Calculated properties

Q: What does HSE06 give for Ti2Pd2GaSb in Pmn21?
A: The total energy with respect to the I-42d-ordered phase is 4.177 meV/atom.